* Hf₃Ti₂S₁₀, freestanding sheet: HISS computed maximum gap around the Fermi energy 1.860 eV, computed gap between the highest occupied and lowest unoccupied levels 1.860 eV
* AgTl2CrCl6 [C2/m], In substituting for Tl, 1 in 8: GW (G₀W₀@r²SCAN) computed maximum gap around the Fermi energy 3.308 eV, computed gap between the highest occupied and lowest unoccupied levels 3.308 eV